amorphous SiO2 with 4.1 OH per nm², bis(ethylcyclopentadienyl)ruthenium adsorbed on a full inhibitor layer of hexamethyldisilazane (bound by SiMe3(NHSiMe3) + H* → SiC3H9* + SiC3H11N; 2.8 per nm²), less one molecule per cell,, 1.45 nm² cell | transition-state theory on rev-vdW-DF2//r2SCAN+rVV10 (remark: not checked against measurements; one patch of a glass that a learned potential made; the slab has a lower form; with estimated vibrations) | Arrhenius parameter Ea of molecular desorption at 250 °C: 0.55 eV | log10 of the rate coefficient for molecular desorption in s⁻¹ at 150 °C: 11.7 | log10 of the rate coefficient for molecular desorption in s⁻¹ at 250 °C: 13.0
clean Cu(111) surface, RuO4 adsorbed on a full inhibitor layer of benzotriazole (bound by benzotriazole → C6H4N3* + ½ H2; 4.7 per nm²), less one molecule per cell,, cell footprint 1.48 nm² | transition-state theory on r2SCAN+rVV10 (remark: not checked against measurements; it binds more strongly between the inhibitors; the adsorbed precursor is ionized, so this holds only at about one per cell; with estimated vibrations) | Arrhenius parameter Ea of molecular desorption at 250 °C: 0.66 eV | log10(A_des / s⁻¹) for molecular desorption at 250 °C: 15.4 | log10 of the rate coefficient for molecular desorption in s⁻¹ at 150 °C: 7.5 | log10 of the rate coefficient for molecular desorption in s⁻¹ at 250 °C: 9.0 | log10 of the rate coefficient for molecular desorption in s⁻¹ at 350 °C: 10.0
clean Mo(110) surface, tetrakis(dimethylamido)zirconium adsorbed, cell footprint 1.12 nm² | transition-state theory on optB88-vdW//r2SCAN+rVV10 (remark: not checked against measurements; crowded by its periodic images) | Arrhenius parameter Ea of molecular desorption at 250 °C: 3.40 eV | log10 of the rate coefficient for molecular desorption in s⁻¹ at 150 °C: -17.0 | log10 of the rate coefficient for molecular desorption in s⁻¹ at 250 °C: -9.3 | log10 of the rate coefficient for molecular desorption in s⁻¹ at 350 °C: -4.0 | log10 of the rate coefficient for molecular desorption in s⁻¹ at 450 °C: -0.3
a-Si3N4 surface bearing 4.3 NH2 groups and 4.3 NH groups per nm², tetrakis(dimethylamido)hafnium adsorbed on a full inhibitor layer of acetic acid (bound by AcOH + NH2* → C2H3O2* + NH3; 4.3 per nm²), cell footprint 1.16 nm² | transition-state theory on ωB97M-V//r2SCAN+rVV10 (remark: not checked against measurements; one patch of a glass that a learned potential made; the slab has a lower form; with estimated vibrations) | Arrhenius parameter Ea of molecular desorption at 250 °C: 0.87 eV | log10 of the rate coefficient for molecular desorption in s⁻¹ at 150 °C: 8.7 | log10 of the rate coefficient for molecular desorption in s⁻¹ at 250 °C: 10.7 | log10 of the rate coefficient for molecular desorption in s⁻¹ at 350 °C: 12.1
a-HfO2 with a surface OH coverage of 6.7 per nm², HfI4 adsorbed on a full inhibitor layer of acetic acid (bound by AcOH + OH* → C2H3O2* + H2O; 6.7 per nm²), cell footprint 1.19 nm² | transition-state theory on r2SCAN+rVV10 (remark: not checked against measurements; one patch of a glass that a learned potential made; with estimated vibrations) | Arrhenius parameter Ea of molecular desorption at 250 °C: 1.61 eV | log10(A_des / s⁻¹) for molecular desorption at 250 °C: 19.2 | log10 of the rate coefficient for molecular desorption in s⁻¹ at 150 °C: 0.1 | log10 of the rate coefficient for molecular desorption in s⁻¹ at 250 °C: 3.7 | log10 of the rate coefficient for molecular desorption in s⁻¹ at 350 °C: 6.2
amorphous Al2O3 with 7.2 OH per nm², MoCl5 adsorbed on a full inhibitor layer of benzenethiol (bound by PhSH + OH* → C6H5S* + H2O; 2.7 per nm²), 1.11 nm² cell | transition-state theory on optB88-vdW//r2SCAN+rVV10 (remark: not checked against measurements; one patch of a glass that a learned potential made; the slab has a lower form; with estimated vibrations) | Arrhenius parameter Ea of molecular desorption at 400 °C: 1.69 eV | log10 of the rate coefficient for molecular desorption in s⁻¹ at 250 °C: 3.1 | log10 of the rate coefficient for molecular desorption in s⁻¹ at 400 °C: 6.8 | log10 of the rate coefficient for molecular desorption in s⁻¹ at 550 °C: 9.1
pristine (100) surface of TiN, (1-ethyl-1,4-cyclohexadiene)(ethylbenzene)ruthenium adsorbed on a full inhibitor layer of 3-hexyne (bound by hexyne → C6H9* + ½ H2; 2.8 per nm²), cell footprint 1.78 nm² | transition-state theory on r2SCAN+rVV10 (remark: not checked against measurements; with estimated vibrations) | Arrhenius parameter Ea of molecular desorption at 250 °C: 0.74 eV | log10(A_des / s⁻¹) for molecular desorption at 250 °C: 19.1 | log10 of the rate coefficient for molecular desorption in s⁻¹ at 150 °C: 10.2 | log10 of the rate coefficient for molecular desorption in s⁻¹ at 250 °C: 12.0 | log10 of the rate coefficient for molecular desorption in s⁻¹ at 350 °C: 13.1
bare W(110), bis(cyclopentadienyl)dihydridomolybdenum adsorbed on a full inhibitor layer of aniline (bound by aniline → C6H6N* + ½ H2; 2.0 per nm²), 1.48 nm² cell | transition-state theory on r2SCAN+rVV10 (remark: not checked against measurements; with estimated vibrations) | Arrhenius parameter Ea of molecular desorption at 250 °C: 1.48 eV | log10(A_des / s⁻¹) for molecular desorption at 250 °C: 17.9 | log10 of the rate coefficient for molecular desorption in s⁻¹ at 150 °C: 0.2 | log10 of the rate coefficient for molecular desorption in s⁻¹ at 250 °C: 3.6 | log10 of the rate coefficient for molecular desorption in s⁻¹ at 350 °C: 5.9
clean Ru(0001) surface, (cyclopentadienyl)tris(dimethylamido)hafnium adsorbed on a full inhibitor layer of C6H6 (bound by C6H6 → C6H6*; 2.5 per nm²), less one molecule per cell,, cell footprint 1.57 nm² | transition-state theory on r2SCAN+rVV10 (remark: not checked against measurements; with estimated vibrations) | Arrhenius parameter Ea of molecular desorption at 250 °C: 1.65 eV | log10(A_des / s⁻¹) for molecular desorption at 250 °C: 23.9 | log10 of the rate coefficient for molecular desorption in s⁻¹ at 150 °C: 4.2 | log10 of the rate coefficient for molecular desorption in s⁻¹ at 250 °C: 8.0 | log10 of the rate coefficient for molecular desorption in s⁻¹ at 350 °C: 10.5
bare tetragonal W2N(001), of the β-Mo2N type, (dimethylamino)trimethylsilane adsorbed, cell footprint 1.46 nm² | transition-state theory on rev-vdW-DF2//r2SCAN+rVV10 (remark: not checked against measurements; its electronic state is in doubt; the slab has a lower form) | Arrhenius parameter Ea of molecular desorption at 250 °C: 1.36 eV | log10 of the rate coefficient for molecular desorption in s⁻¹ at 150 °C: 3.7 | log10 of the rate coefficient for molecular desorption in s⁻¹ at 250 °C: 6.8 | log10 of the rate coefficient for molecular desorption in s⁻¹ at 350 °C: 8.9 | log10 of the rate coefficient for molecular desorption in s⁻¹ at 450 °C: 10.4